With r²SCAN-D4//ωB97X-D3(BJ), we obtain for gaseous AlCl(NH3) (name: amminechloroaluminium) (remark: not checked against measurements; the ion is at best metastable) a VDE (anion optimizes to a loose complex of fragments) of 0.59 eV. With transition-state theory on HSE06-D3(BJ)//r²SCAN+rVV10, we obtain for the reaction O-H* + MoO2Cl2 → O-MoO2Cl* + HCl at a full inhibitor layer of 1,2,4-triazole (bound by triazole + OH* → C2H2N3* + H2O; 3.4 per nm²) on OH-terminated amorphous SiO2 (4.1 OH nm⁻²) (supercell area 1.45 nm², p_gas = 10 Pa) (remark: not checked against measurements; one patch of a glass that a learned potential made; the slab has a lower form; with estimated vibrations) a log10(k/s⁻¹) from the adsorbed state at 400 °C of -7.2. With transition-state theory on rev-vdW-DF2//r²SCAN+rVV10 (no better than guessing on published processes), we obtain for the initial uptake of bis(ethylcyclopentadienyl)ruthenium after the inhibitor hexafluoroacetylacetone (enol) (100 Pa; a layer with a one-molecule gap in each cell wherever it stays) on bare Cu(111) versus methylated amorphous SiO2 (a model of SiOCH), with 2.8 Si-CH3 and 1.4 OH per nm² (precursor at 10 Pa) (remark: this method missed its lab check on sticking probabilities; first steps on ideal surfaces, not a film's selectivity; one patch of a glass that a learned potential made; the limits are for a further step that takes 1 s or no time; the slab may have a lower form; this approach missed its lab check on selectivity; uptake on Cu(111) may be too high; uptake on SiOCH may be too high) a lower limit of log10 of the uptake-rate ratio Cu(111)/SiOCH at 150 °C of 12.1, a lower limit of log10 of the uptake-rate ratio Cu(111)/SiOCH at 250 °C of 11.2, a lower limit of log10 of the uptake-rate ratio Cu(111)/SiOCH at 350 °C of 8.9, an upper bound on log10 of the uptake-rate ratio, Cu(111) to SiOCH, at 150 °C of 17.2, an upper bound on log10 of the uptake-rate ratio, Cu(111) to SiOCH, at 250 °C of 13.0 and an upper bound on log10 of the uptake-rate ratio, Cu(111) to SiOCH, at 350 °C of 10.4. Calculations on the reaction HBr(g) → Br(surface) + 1/2 H2(g) on initially bare Al(111), after adsorbing 3.6 Br per nm² (0.83 nm² cell) with r²SCAN+rVV10 (remark: this method missed its lab check) yield a mean energy change of the reaction on going from zero to this coverage of -1.33 eV.